Relaxed structures from a DFT study of these cases:
- a Si vacancy with added 4 H near the interface of Si4O5N2 on Si(001)
- a Si vacancy near the interface of Si4O5N2 on Si(001)

They can include metastable forms and reference structures, such as a clean host or a free molecule. Learned potentials proposed many of the starting structures, and made any amorphous part.

A periodic cell (H10N22O54Si153), relaxed in r2SCAN:
239
Lattice="11.5491 0 0 0 11.5491 0 -0.5436 -0.5228 28.8671" pbc="T T T"
O 10.919 7.299 0.173
O 0.395 11.35 0.289
O 3.304 11.323 0.309
Si 10.301 11.419 0.492
Si 2.203 3.557 0.648
Si 9.304 3.846 0.568
O 5.145 6.024 0.582
Si 4.569 7.535 0.644
Si 4.945 11.252 0.617
Si 5.207 3.283 0.827
Si 9.47 7.451 1.007
Si 2.269 7.592 1.003
Si 1.847 11.351 1.106
Si 9.557 1.788 1.801
O 5.547 8.071 1.834
Si 5.469 5.24 2.029
Si 1.788 5.528 2.005
Si 9.546 9.585 1.954
Si 5.481 1.452 2.128
Si 1.835 1.825 2.218
Si 9.373 5.517 2.225
Si 5.526 9.663 2.278
Si 1.813 9.425 2.366
Si 7.577 1.718 3.248
Si 11.35 1.858 3.394
Si 7.381 5.61 3.406
Si 11.401 5.562 3.413
Si 7.608 9.656 3.379
Si 3.64 5.562 3.492
Si 11.333 9.46 3.502
Si 3.689 1.722 3.619
Si 3.68 9.568 3.729
Si 7.478 3.648 4.71
Si 7.485 7.614 4.691
Si 7.57 -0.063 4.806
Si 11.372 3.703 4.835
Si 11.346 7.501 4.797
Si 11.353 11.452 4.771
Si 3.684 3.686 4.898
Si 3.685 7.514 4.861
Si 3.628 11.449 5.042
Si 9.401 3.698 6.12
Si 9.395 7.536 6.116
Si 1.653 -0.11 6.244
Si 9.464 -0.099 6.175
Si 1.732 3.683 6.219
Si 5.628 3.672 6.195
Si 1.722 7.536 6.173
Si 5.627 7.557 6.17
Si 5.644 11.43 6.209
Si 9.437 1.81 7.541
Si 5.629 5.624 7.532
Si 9.399 5.616 7.495
Si 1.69 9.477 7.522
Si 5.601 9.484 7.536
Si 9.428 9.485 7.487
Si 1.705 1.788 7.601
Si 5.606 1.772 7.578
Si 1.726 5.627 7.559
Si 3.66 1.763 8.91
Si 7.523 1.783 8.915
Si 11.336 1.792 8.936
Si 3.679 5.633 8.898
Si 7.525 5.619 8.91
Si 11.319 5.615 8.884
Si 3.631 9.499 8.854
Si 7.524 9.496 8.888
Si 11.333 9.489 8.886
Si 3.637 7.597 10.231
Si 7.527 7.566 10.228
Si 11.321 7.564 10.218
Si 3.641 -0.162 10.264
Si 7.518 -0.133 10.278
Si 11.344 -0.146 10.284
Si 3.665 3.686 10.256
Si 7.495 3.695 10.268
Si 11.35 3.702 10.282
Si 5.592 7.644 11.548
Si 5.568 -0.11 11.612
Si 9.412 3.646 11.606
Si 1.747 3.664 11.628
Si 5.573 3.72 11.635
Si 1.681 7.522 11.58
Si 9.43 7.598 11.612
Si 9.43 -0.152 11.668
Si 1.731 -0.145 11.651
Si 9.444 5.61 12.839
Si 5.485 5.734 12.867
Si 1.596 9.439 12.934
Si 5.549 1.786 13.009
Si 9.424 1.761 13.045
Si 1.719 5.594 12.955
Si 5.714 9.539 12.967
Si 1.724 1.764 13.056
Si 9.392 9.492 13.062
H 4.488 9.418 13.777
H 2.726 9.281 13.902
Si 7.479 5.775 14.046
Si -0.25 5.424 14.246
Si 3.633 5.795 14.348
Si -0.208 1.698 14.437
Si 7.466 1.735 14.378
Si 3.657 1.904 14.428
Si -0.235 9.398 14.384
Si 7.523 9.648 14.507
H 3.861 10.388 15.172
Si 7.313 3.859 15.305
Si -0.168 7.345 15.525
Si 7.517 7.568 15.578
Si 3.553 3.893 15.729
Si 3.397 7.778 15.679
Si -0.19 -0.258 15.797
Si -0.29 3.596 15.839
Si 3.741 0.107 15.917
Si 7.613 0.003 16.062
Si 9.053 3.857 16.772
Si 5.584 4.397 16.808
Si 9.463 7.081 16.79
Si 1.633 6.847 16.943
H 4.565 7.496 16.921
Si 1.712 0.198 17.05
Si 5.929 6.701 17.034
H 1.567 1.689 17.08
Si 1.649 4.373 17.095
Si 5.59 0.002 17.351
N 9.28 5.427 17.437
Si 9.689 -0.043 17.479
O 8.3 2.771 17.824
O 5.366 10.124 18.206
O 1.336 7.819 18.253
O 6.01 3.936 18.364
N 9.768 7.633 18.426
O 10.256 1.113 18.535
N 5.687 1.342 18.503
O 9.47 10.235 18.47
O 1.98 3.686 18.561
O 6.439 6.868 18.558
Si 6.906 2.611 18.662
Si 9.727 6.005 18.966
Si 1.85 -0.056 19.381
Si 9.4 8.939 19.436
O 11.163 5.449 19.473
O 3.421 8.663 19.541
Si 4.433 9.938 19.549
N 3.568 -0.104 19.634
Si 1.812 8.366 19.69
Si 4.552 1.313 19.837
Si 10.873 1.316 20.045
N 1.051 1.481 19.983
Si 1.931 3.03 20.049
Si 7.211 7.045 19.967
N 7.821 8.666 20.05
N 1.2 9.985 20.073
O 7.401 2.358 20.174
N 8.543 5.912 20.172
N 3.493 2.523 20.596
O 1.385 7.099 20.704
O 7.556 -0.292 20.826
Si 0.473 5.701 20.835
O 10.393 9.016 20.772
O 5.419 9.695 20.809
O 10.604 -0.017 20.913
O 10.144 2.494 20.897
O 1.345 4.291 20.99
H 6.178 6.831 20.98
Si 7.02 9.75 21.088
Si -0.09 10.192 21.195
Si 7.05 1.192 21.276
N 5.37 1.152 21.395
Si 9.057 5.635 21.776
H 2.894 0.534 22.114
Si 3.878 1.62 22.106
N 10.785 5.861 22.056
Si 9.27 2.663 22.279
O 8.649 4.151 22.267
O 8.014 1.644 22.493
O 8.13 6.7 22.578
O 7.315 9.274 22.623
O 0.543 10.387 22.687
Si 7.245 7.816 23.333
O 5.659 7.417 23.375
O 10.218 2.433 23.556
O 3.942 2.065 23.673
Si 10.989 6.162 23.741
H 1.282 4.728 23.759
O 10.818 7.747 24.083
Si 1.021 10.896 24.179
H 7.096 4.378 24.344
N 0.887 5.464 24.33
O 3.239 8.087 24.339
O 2.532 -0.068 24.383
O 9.668 5.537 24.474
O 0.079 0.56 24.666
Si 4.719 7.508 24.691
Si 3.588 1.045 24.934
N 7.851 7.751 24.934
Si 10.503 1.674 24.95
N 0.891 9.486 25.134
N 7.125 4.954 25.174
Si 8.4 6.087 25.329
O 4.928 0.281 25.427
O 4.611 6.023 25.376
Si 10.918 8.761 25.352
O 9.801 9.922 25.429
Si 2.211 8.506 25.546
O 9.214 0.93 25.593
N 5.39 8.619 25.822
O 10.993 2.806 25.982
Si 1.368 5.557 25.985
Si 7.07 8.834 26.042
N 7.281 10.556 26.021
O 3.034 1.95 26.154
Si 5.745 5.143 26.169
O 1.827 7.086 26.232
Si 8.908 11.023 26.235
O 2.494 4.477 26.41
O 2.974 9.393 26.65
Si 5.944 -0.077 26.657
O 10.889 7.924 26.731
N 5.109 3.67 26.794
Si 3.415 3.289 27.024
N 0.019 5.266 27.022
N 8.881 6.158 26.954
Si 4.465 9.105 27.171
O 6.506 1.298 27.308
Si -0.385 3.626 27.355
O 6.302 6.036 27.419
Si 10.469 6.519 27.437
O 7.46 8.386 27.561
O 9.229 11.021 27.828
Si 6.092 2.754 27.928
N 5.111 10.541 27.881
Si 7.632 6.798 27.953
O 0.74 2.83 28.186
O 4.379 7.889 28.214
O 9.911 3.608 28.343
O 7.448 3.454 28.463
H 1.207 7.322 28.517
N 3.202 2.988 28.736

A periodic cell (H10N22O54Si153, charge -2), relaxed in r2SCAN:
239
Lattice="11.5491 0 0 0 11.5491 0 -0.5436 -0.5228 28.8671" pbc="T T T"
O 10.923 7.295 0.173
O 0.407 11.336 0.262
O 3.305 11.315 0.29
Si 10.314 11.413 0.496
Si 9.308 3.835 0.573
O 5.145 6.012 0.572
Si 4.569 7.523 0.635
Si 4.945 11.247 0.621
Si 2.211 3.55 0.65
Si 5.214 3.274 0.832
Si 9.476 7.447 1.018
Si 2.275 7.579 1.008
Si 1.851 11.342 1.099
Si 9.561 1.777 1.799
O 5.565 8.07 1.8
Si 5.472 5.232 2.027
Si 1.79 5.514 2.006
Si 9.55 9.583 1.955
Si 5.486 1.442 2.125
Si 1.835 1.817 2.211
Si 9.373 5.507 2.226
Si 5.535 9.655 2.272
Si 1.818 9.418 2.364
Si 7.581 1.712 3.241
Si 11.354 1.847 3.394
Si 7.38 5.604 3.405
Si 11.402 5.554 3.414
Si 7.612 9.646 3.376
Si 3.644 5.551 3.491
Si 11.339 9.449 3.503
Si 3.691 1.717 3.615
Si 3.688 9.555 3.724
Si 7.469 3.64 4.71
Si 7.487 7.605 4.698
Si 7.572 -0.072 4.802
Si 11.369 3.695 4.838
Si 11.344 7.492 4.804
Si 11.358 11.44 4.773
Si 3.685 3.677 4.902
Si 3.685 7.504 4.865
Si 3.637 11.438 5.036
Si 9.39 3.692 6.117
Si 9.393 7.526 6.124
Si 1.732 3.676 6.223
Si 5.628 3.669 6.204
Si 1.721 7.529 6.18
Si 5.626 7.552 6.177
Si 1.662 11.425 6.242
Si 5.649 11.421 6.212
Si 9.464 11.435 6.172
Si 9.422 1.796 7.529
Si 5.627 5.618 7.537
Si 9.39 5.608 7.5
Si 1.693 9.467 7.527
Si 5.598 9.479 7.542
Si 9.416 9.476 7.487
Si 1.71 1.775 7.599
Si 5.609 1.764 7.581
Si 1.726 5.62 7.565
Si 3.666 1.744 8.915
Si 7.525 1.755 8.925
Si 11.323 1.781 8.913
Si 3.681 5.635 8.908
Si 7.519 5.628 8.927
Si 11.313 5.608 8.884
Si 3.629 9.494 8.868
Si 7.519 9.491 8.9
Si 11.326 9.485 8.878
Si 3.666 3.674 10.247
Si 11.308 7.561 10.213
Si 3.654 -0.171 10.288
Si 7.474 -0.156 10.31
Si 11.314 -0.143 10.27
Si 7.496 3.681 10.254
Si 11.338 3.68 10.266
Si 3.654 7.593 10.251
Si 7.494 7.574 10.261
Si 1.702 -0.148 11.617
Si 1.734 3.638 11.594
Si 9.409 3.64 11.601
Si 5.58 3.696 11.617
Si 1.678 7.528 11.558
Si 9.425 7.607 11.613
Si 5.577 7.739 11.618
Si 9.412 -0.163 11.664
Si 5.548 11.325 11.697
Si 9.449 5.611 12.831
Si 5.532 5.733 12.798
Si 1.695 5.581 12.905
Si 1.669 9.446 12.911
Si 1.717 1.753 13.041
Si 5.539 1.754 12.988
Si 9.407 1.751 13.038
Si 9.415 9.492 13.081
Si 5.413 9.52 13.207
H 3.035 9.43 13.544
Si 7.483 5.781 14.041
Si -0.242 5.429 14.249
Si 3.642 5.699 14.219
Si -0.218 1.696 14.423
Si 7.449 1.741 14.376
Si 3.658 1.908 14.419
Si -0.169 9.403 14.378
Si 7.473 9.656 14.437
H 3.992 10.455 15.031
Si 7.293 3.873 15.299
H 3.296 8.822 15.432
Si -0.225 7.356 15.527
Si 7.487 7.59 15.541
Si 3.552 3.886 15.725
Si 3.218 7.383 15.731
Si -0.194 -0.254 15.794
Si 11.24 3.586 15.823
Si 3.755 0.102 15.894
Si 7.615 -0.018 16.034
Si 9.04 3.869 16.755
Si 5.585 4.438 16.801
Si 9.401 7.099 16.769
H 4.532 7.434 16.892
Si 1.722 0.184 17.034
Si 5.956 6.733 17.034
Si 1.449 6.785 17.021
H 1.605 1.675 17.092
Si 1.621 4.35 17.052
Si 5.602 0.002 17.33
N 9.279 5.435 17.431
Si 9.675 -0.034 17.46
O 8.3 2.789 17.83
O 5.369 10.131 18.211
O 1.286 7.86 18.282
O 5.996 3.941 18.359
N 9.74 7.647 18.416
O 10.246 1.121 18.533
N 5.691 1.341 18.499
O 1.961 3.693 18.544
O 9.47 10.258 18.485
Si 6.9 2.623 18.647
O 6.492 6.866 18.561
Si 9.731 6.021 18.948
Si 1.85 -0.048 19.367
Si 9.399 8.953 19.428
O 11.171 5.483 19.472
O 3.416 8.675 19.546
Si 4.434 9.948 19.545
N 3.567 -0.096 19.638
Si 1.807 8.385 19.705
Si 4.552 1.32 19.82
Si 10.869 1.323 20.031
N 1.048 1.488 19.976
Si 1.926 3.037 20.026
Si 7.234 7.053 19.971
N 7.829 8.679 20.068
N 1.208 10.003 20.095
O 7.391 2.371 20.169
N 8.565 5.921 20.179
N 3.49 2.533 20.582
O 1.4 7.109 20.724
O 7.552 -0.283 20.84
Si 0.482 5.713 20.833
O 10.398 9.025 20.767
O 5.415 9.703 20.813
O 10.602 0 20.919
O 10.145 2.503 20.894
O 1.349 4.299 20.982
H 6.2 6.836 20.984
Si 7.016 9.758 21.093
Si -0.095 10.207 21.194
Si 7.043 1.207 21.267
N 5.364 1.162 21.389
Si 9.073 5.641 21.774
H 2.88 0.55 22.105
Si 3.87 1.629 22.088
N 10.799 5.862 22.062
Si 9.271 2.666 22.273
O 8.661 4.159 22.276
O 8.006 1.66 22.488
O 8.147 6.705 22.584
O 7.306 9.279 22.633
O 0.525 10.395 22.696
Si 7.251 7.816 23.333
O 5.667 7.405 23.375
O 10.217 2.421 23.552
O 3.941 2.067 23.661
Si 10.997 6.16 23.744
H 1.304 4.742 23.751
O 10.826 7.745 24.085
Si 1.02 10.899 24.181
H 7.105 4.38 24.34
N 0.895 5.461 24.334
O 3.244 8.077 24.334
O 2.533 -0.067 24.374
O 9.678 5.537 24.48
O 0.086 0.564 24.682
Si 4.726 7.501 24.691
Si 3.593 1.047 24.923
N 7.857 7.751 24.933
Si 10.501 1.674 24.953
N 0.897 9.485 25.132
N 7.133 4.954 25.171
Si 8.407 6.088 25.331
O 4.931 0.278 25.416
O 4.619 6.016 25.374
Si 10.923 8.76 25.354
O 9.807 9.922 25.426
Si 2.217 8.504 25.541
O 9.213 0.924 25.59
N 5.393 8.615 25.817
O 10.983 2.811 25.98
Si 1.375 5.554 25.989
Si 7.072 8.83 26.042
N 7.283 10.551 26.015
O 3.039 1.953 26.141
Si 5.754 5.137 26.172
O 1.833 7.086 26.227
Si 8.91 11.019 26.239
O 2.505 4.477 26.407
O 2.982 9.398 26.634
Si 5.943 -0.083 26.654
O 10.895 7.922 26.73
N 5.118 3.665 26.789
Si 3.423 3.285 27.026
N 0.023 5.265 27.019
N 8.887 6.161 26.954
Si 4.467 9.099 27.17
O 6.507 1.294 27.294
Si -0.379 3.624 27.359
O 6.312 6.034 27.414
Si 10.475 6.518 27.441
O 7.462 8.382 27.558
O 9.233 11.013 27.825
Si 6.098 2.746 27.933
N 5.113 10.533 27.875
Si 7.641 6.796 27.963
O 0.759 2.832 28.169
O 4.365 7.868 28.19
O 9.921 3.605 28.347
O 7.464 3.442 28.44
H 1.216 7.313 28.52
N 3.211 2.977 28.728

A periodic cell (H10N22O54Si153), relaxed in r2SCAN:
239
Lattice="11.5491 0 0 0 11.5491 0 -0.5436 -0.5228 28.8671" pbc="T T T"
O 10.909 7.299 0.169
O 3.299 11.325 0.311
O 0.391 11.352 0.29
Si 10.297 11.421 0.491
Si 2.194 3.561 0.65
Si 9.294 3.848 0.568
O 5.142 6.027 0.584
Si 4.566 7.538 0.645
Si 4.941 11.254 0.617
Si 5.198 3.285 0.825
Si 9.463 7.452 1.005
Si 2.266 7.593 1.004
Si 1.842 11.353 1.107
Si 9.554 1.79 1.8
O 5.544 8.073 1.834
Si 5.465 5.241 2.029
Si 1.785 5.53 2.009
Si 9.544 9.586 1.953
Si 5.479 1.455 2.126
Si 1.832 1.827 2.22
Si 9.368 5.519 2.226
Si 5.525 9.666 2.279
Si 1.811 9.427 2.368
Si 7.575 1.72 3.248
Si 11.348 1.859 3.395
Si 7.378 5.611 3.407
Si 11.397 5.563 3.415
Si 7.607 9.658 3.38
Si 3.639 5.563 3.494
Si 11.332 9.46 3.503
Si 3.689 1.724 3.619
Si 3.679 9.57 3.731
Si 7.48 3.649 4.711
Si 7.487 7.615 4.692
Si 7.572 -0.061 4.807
Si 11.373 3.703 4.838
Si 11.347 7.502 4.798
Si 11.355 11.453 4.771
Si 3.688 3.687 4.9
Si 3.688 7.515 4.862
Si 3.631 11.451 5.044
Si 9.402 3.698 6.122
Si 9.396 7.536 6.117
Si 1.656 -0.109 6.245
Si 9.467 -0.098 6.176
Si 1.736 3.683 6.22
Si 5.632 3.672 6.198
Si 1.724 7.536 6.174
Si 5.63 7.558 6.172
Si 5.648 11.431 6.212
Si 9.439 1.809 7.544
Si 5.638 5.624 7.533
Si 9.407 5.616 7.495
Si 1.696 9.477 7.522
Si 5.608 9.484 7.538
Si 9.432 9.486 7.487
Si 1.711 1.787 7.604
Si 5.613 1.773 7.583
Si 1.734 5.627 7.56
Si 3.667 1.762 8.913
Si 7.53 1.775 8.925
Si 11.341 1.799 8.936
Si 3.688 5.633 8.898
Si 7.536 5.615 8.91
Si 11.328 5.619 8.885
Si 3.638 9.499 8.855
Si 7.532 9.495 8.891
Si 11.339 9.49 8.884
Si 3.652 7.596 10.232
Si 7.547 7.563 10.227
Si 11.335 7.567 10.219
Si 3.645 -0.164 10.267
Si 7.519 -0.143 10.294
Si 11.342 -0.141 10.277
Si -0.187 3.708 10.286
Si 3.675 3.686 10.258
Si 7.512 3.692 10.27
Si 5.613 7.636 11.543
Si 1.725 -0.135 11.639
Si 5.562 -0.128 11.631
Si 9.427 3.648 11.614
Si 1.761 3.677 11.635
Si 5.588 3.706 11.631
Si 1.698 7.532 11.58
Si 9.449 7.596 11.617
Si 9.44 -0.16 11.675
Si 9.468 5.612 12.85
Si 5.532 5.721 12.855
Si 1.618 9.455 12.926
Si 5.558 1.777 13.015
Si 9.434 1.756 13.045
Si 1.738 5.611 12.964
Si 5.749 9.514 12.982
Si 1.731 1.769 13.052
Si 9.423 9.484 13.074
H 4.54 9.349 13.809
H 2.802 9.393 13.805
Si 7.506 5.773 14.061
Si -0.225 5.431 14.259
Si 3.679 5.768 14.317
Si -0.197 1.7 14.435
Si 7.478 1.724 14.379
Si 3.661 1.919 14.425
Si -0.196 9.399 14.395
Si 7.557 9.62 14.522
H 3.882 10.476 15.093
Si 7.328 3.848 15.3
Si -0.13 7.35 15.546
Si 7.504 7.546 15.61
Si 3.589 3.891 15.741
H 3.628 8.784 15.699
Si -0.183 -0.253 15.8
Si -0.28 3.592 15.84
Si 3.747 0.137 15.92
Si 7.62 -0.008 16.061
Si 3.703 7.358 16.085
Si 9.062 3.853 16.771
Si 5.632 4.427 16.816
Si 9.472 7.08 16.788
Si 1.618 6.815 17.02
Si 5.792 6.759 17.006
Si 1.714 0.198 17.058
H 1.577 1.689 17.094
Si 1.659 4.348 17.096
Si 5.595 0.007 17.352
N 9.29 5.423 17.43
Si 9.689 -0.044 17.48
O 8.313 2.765 17.823
O 5.353 10.13 18.202
O 1.306 7.831 18.284
O 6.039 3.947 18.37
N 9.763 7.632 18.425
O 10.26 1.111 18.536
N 5.686 1.349 18.502
O 9.473 10.234 18.469
O 1.982 3.671 18.566
O 6.304 6.945 18.553
Si 6.917 2.612 18.661
Si 9.708 6.006 18.963
Si 1.846 -0.052 19.394
Si 9.387 8.936 19.433
O 11.146 5.454 19.475
O 3.404 8.672 19.546
Si 4.425 9.941 19.548
N 3.564 -0.098 19.637
Si 1.799 8.375 19.719
Si 4.55 1.32 19.837
Si 7.154 7.055 19.925
Si 10.867 1.319 20.049
N 1.046 1.48 19.993
N 7.804 8.665 20.033
Si 1.925 3.028 20.059
N 8.499 5.917 20.148
N 1.191 9.993 20.091
O 7.412 2.348 20.171
N 3.488 2.525 20.604
O 1.372 7.1 20.723
O 7.552 -0.297 20.823
Si 0.453 5.702 20.84
O 10.376 9.021 20.773
O 5.41 9.698 20.808
O 10.588 -0.01 20.918
O 10.143 2.502 20.898
O 1.33 4.293 20.99
H 6.162 6.835 20.977
Si 7.012 9.746 21.08
Si -0.111 10.197 21.202
Si 7.051 1.188 21.275
N 5.371 1.159 21.393
Si 9.023 5.639 21.754
N 10.755 5.863 22.048
H 2.902 0.525 22.117
Si 3.878 1.618 22.109
Si 9.261 2.669 22.276
O 8.628 4.151 22.25
O 8.014 1.64 22.493
O 8.108 6.695 22.575
O 7.309 9.272 22.615
O 0.52 10.389 22.694
Si 7.229 7.816 23.328
O 5.642 7.423 23.373
O 10.205 2.448 23.559
O 3.936 2.065 23.676
Si 10.964 6.162 23.734
H 1.25 4.719 23.755
O 10.803 7.748 24.079
Si 1.006 10.9 24.183
H 7.079 4.379 24.343
N 0.866 5.465 24.321
O 3.225 8.094 24.338
O 2.517 -0.066 24.384
O 9.65 5.536 24.474
O 0.065 0.567 24.665
Si 4.705 7.514 24.69
Si 3.577 1.045 24.935
Si 10.489 1.68 24.949
N 7.836 7.752 24.93
N 0.877 9.489 25.137
N 7.109 4.955 25.173
Si 8.384 6.089 25.326
Si 10.904 8.761 25.349
O 4.916 0.279 25.427
O 4.597 6.03 25.377
O 9.788 9.925 25.425
Si 2.197 8.508 25.547
O 9.202 0.933 25.591
N 5.377 8.624 25.821
O 10.982 2.806 25.985
Si 1.352 5.556 25.975
Si 7.058 8.836 26.039
N 7.271 10.558 26.021
O 3.023 1.95 26.156
Si 5.731 5.148 26.168
O 1.811 7.085 26.224
Si 8.897 11.026 26.233
O 2.478 4.476 26.401
Si 5.934 -0.075 26.656
O 10.874 7.925 26.728
O 2.96 9.39 26.654
N 5.096 3.674 26.793
Si 3.402 3.292 27.021
N 0.006 5.268 27.018
N 8.867 6.16 26.952
Si 4.454 9.107 27.171
O 6.494 1.302 27.305
Si -0.396 3.629 27.356
O 6.29 6.04 27.418
Si 10.456 6.52 27.432
O 7.449 8.388 27.558
O 9.224 11.023 27.826
Si 6.081 2.757 27.926
N 5.101 10.543 27.881
Si 7.621 6.801 27.952
O 0.728 2.834 28.191
O 4.373 7.893 28.216
O 9.899 3.612 28.342
O 7.436 3.455 28.465
H 1.202 7.321 28.518
N 3.192 2.994 28.735

A periodic cell (H10N22O54Si153), relaxed in r2SCAN:
239
Lattice="11.5491 0 0 0 11.5491 0 -0.5436 -0.5228 28.8671" pbc="T T T"
O 10.915 7.298 0.171
O 0.394 11.349 0.286
O 3.302 11.321 0.306
Si 10.3 11.418 0.492
Si 2.198 3.555 0.648
Si 9.3 3.845 0.57
O 5.142 6.022 0.579
Si 4.566 7.533 0.642
Si 4.942 11.25 0.617
Si 5.203 3.281 0.827
Si 9.467 7.45 1.008
Si 2.267 7.589 1.004
Si 1.845 11.349 1.105
Si 9.556 1.787 1.801
O 5.548 8.07 1.827
Si 5.467 5.239 2.028
Si 1.786 5.526 2.007
Si 9.544 9.584 1.953
Si 5.479 1.451 2.127
Si 1.833 1.823 2.218
Si 9.37 5.516 2.227
Si 5.525 9.661 2.277
Si 1.812 9.424 2.366
Si 7.575 1.717 3.248
Si 11.349 1.856 3.396
Si 7.378 5.61 3.406
Si 11.399 5.56 3.416
Si 7.606 9.655 3.378
Si 3.64 5.56 3.492
Si 11.332 9.458 3.502
Si 3.689 1.721 3.62
Si 3.679 9.565 3.729
Si 7.478 3.647 4.709
Si 7.483 7.614 4.691
Si 7.568 -0.065 4.806
Si 11.372 3.7 4.839
Si 11.344 7.5 4.799
Si 11.353 11.45 4.771
Si 3.687 3.685 4.9
Si 3.686 7.512 4.862
Si 3.629 11.447 5.042
Si 9.398 3.696 6.121
Si 9.391 7.536 6.117
Si 1.654 -0.112 6.244
Si 9.462 -0.103 6.174
Si 1.735 3.681 6.221
Si 5.632 3.67 6.198
Si 1.721 7.535 6.173
Si 5.626 7.558 6.173
Si 5.644 11.426 6.212
Si 9.429 1.804 7.539
Si 5.637 5.623 7.533
Si 9.394 5.616 7.495
Si 1.693 9.476 7.523
Si 5.601 9.482 7.543
Si 9.419 9.485 7.49
Si 1.712 1.784 7.603
Si 5.612 1.77 7.58
Si 1.731 5.627 7.561
Si 3.669 1.751 8.912
Si 7.523 1.76 8.928
Si 11.333 1.792 8.924
Si 3.687 5.638 8.897
Si 7.528 5.63 8.92
Si 11.319 5.619 8.878
Si 3.63 9.5 8.861
Si 7.521 9.497 8.902
Si 11.33 9.491 8.878
Si 3.673 3.683 10.243
Si 3.662 7.596 10.239
Si 11.315 7.567 10.211
Si 3.662 -0.166 10.279
Si 7.481 -0.149 10.315
Si 11.332 -0.141 10.272
Si 7.503 3.688 10.253
Si 11.345 3.701 10.27
Si 7.505 7.574 10.251
Si 1.722 -0.147 11.622
Si 9.413 3.644 11.604
Si 1.747 3.654 11.607
Si 5.584 3.697 11.617
Si 1.686 7.538 11.554
Si 9.431 7.611 11.611
Si 5.587 7.745 11.601
Si 9.426 -0.161 11.661
Si 5.549 11.329 11.693
Si 9.455 5.616 12.83
Si 5.543 5.747 12.79
Si 1.698 5.599 12.912
Si 1.68 9.447 12.921
Si 1.722 1.757 13.04
Si 5.547 1.756 12.988
Si 9.419 1.754 13.037
Si 9.422 9.497 13.074
Si 5.429 9.512 13.195
H 3.021 9.388 13.602
Si 7.49 5.776 14.042
Si -0.241 5.419 14.243
Si 3.673 5.71 14.222
Si -0.208 1.688 14.422
Si 7.458 1.722 14.368
Si 3.658 1.907 14.409
Si -0.166 9.412 14.37
Si 7.483 9.677 14.429
H 3.991 10.479 15.008
Si 7.318 3.85 15.285
Si -0.188 7.355 15.505
Si 7.537 7.612 15.529
H 3.51 8.851 15.555
Si 3.548 3.892 15.718
Si -0.184 -0.258 15.797
Si 11.245 3.581 15.825
Si 3.368 7.405 15.803
Si 3.755 0.11 15.892
Si 7.618 -0.018 16.044
Si 9.046 3.857 16.765
Si 5.592 4.384 16.792
Si 9.446 7.085 16.782
H 4.552 7.394 16.929
Si 1.726 0.184 17.039
Si 6.026 6.674 16.999
Si 1.491 6.797 17.025
H 1.615 1.679 17.074
Si 1.626 4.335 17.087
Si 5.598 -0.002 17.333
N 9.275 5.429 17.429
Si 9.682 -0.043 17.467
O 8.299 2.776 17.824
O 5.352 10.116 18.186
O 1.293 7.847 18.276
O 6.003 3.928 18.351
N 9.757 7.635 18.416
O 10.254 1.115 18.526
N 5.687 1.333 18.497
O 6.45 6.872 18.538
O 9.473 10.238 18.468
O 1.982 3.678 18.556
Si 6.904 2.604 18.655
Si 9.723 6.008 18.959
Si 1.849 -0.055 19.377
Si 9.398 8.943 19.43
O 11.167 5.465 19.464
O 3.41 8.663 19.521
Si 4.428 9.938 19.535
N 3.566 -0.106 19.63
Si 1.804 8.377 19.713
Si 4.551 1.309 19.832
Si 10.867 1.316 20.035
N 1.047 1.479 19.976
Si 1.929 3.023 20.047
Si 7.213 7.046 19.962
N 7.819 8.666 20.045
N 1.202 9.992 20.088
O 7.395 2.357 20.169
N 8.541 5.91 20.166
N 3.491 2.52 20.591
O 1.389 7.097 20.712
O 7.551 -0.294 20.82
Si 0.469 5.701 20.837
O 10.393 9.017 20.765
O 5.415 9.689 20.793
O 10.595 -0.014 20.906
O 10.142 2.497 20.89
O 1.339 4.289 20.98
H 6.165 6.828 20.956
Si 7.014 9.749 21.083
Si -0.099 10.198 21.199
Si 7.048 1.191 21.272
N 5.368 1.149 21.39
Si 9.051 5.635 21.773
H 2.892 0.531 22.109
Si 3.876 1.616 22.103
N 10.78 5.86 22.052
Si 9.269 2.662 22.274
O 8.645 4.149 22.26
O 8.015 1.641 22.486
O 8.119 6.703 22.562
O 7.306 9.273 22.617
O 0.527 10.394 22.691
Si 7.237 7.815 23.331
O 5.652 7.415 23.371
O 10.216 2.432 23.552
O 3.94 2.062 23.669
Si 10.984 6.161 23.741
H 1.248 4.697 23.772
O 10.818 7.747 24.08
Si 1.015 10.899 24.183
H 7.092 4.372 24.344
N 0.881 5.46 24.327
O 3.234 8.086 24.335
O 2.527 -0.067 24.378
O 9.657 5.538 24.462
O 0.077 0.565 24.672
Si 4.714 7.507 24.69
Si 3.585 1.044 24.933
N 7.847 7.75 24.928
Si 10.497 1.676 24.951
N 0.887 9.487 25.133
N 7.119 4.953 25.17
Si 8.394 6.085 25.327
O 4.924 0.279 25.424
O 4.606 6.022 25.373
Si 10.914 8.761 25.351
O 9.797 9.922 25.424
Si 2.208 8.506 25.543
O 9.208 0.929 25.588
N 5.386 8.617 25.819
O 10.982 2.811 25.98
Si 1.363 5.555 25.983
Si 7.065 8.833 26.04
N 7.277 10.554 26.018
O 3.03 1.95 26.15
Si 5.74 5.141 26.168
O 1.821 7.085 26.224
Si 8.903 11.022 26.234
O 2.49 4.475 26.406
O 2.971 9.392 26.645
Si 5.94 -0.079 26.657
O 10.884 7.923 26.728
N 5.105 3.669 26.792
Si 3.411 3.288 27.024
N 0.015 5.266 27.02
N 8.878 6.158 26.951
Si 4.461 9.103 27.17
O 6.501 1.297 27.304
Si -0.39 3.627 27.357
O 6.299 6.036 27.414
Si 10.465 6.519 27.436
O 7.458 8.383 27.556
O 9.228 11.02 27.824
Si 6.088 2.752 27.929
N 5.108 10.538 27.879
Si 7.63 6.796 27.953
O 0.736 2.829 28.183
O 4.373 7.884 28.208
O 9.907 3.611 28.344
O 7.445 3.451 28.461
H 1.205 7.317 28.517
N 3.197 2.986 28.734
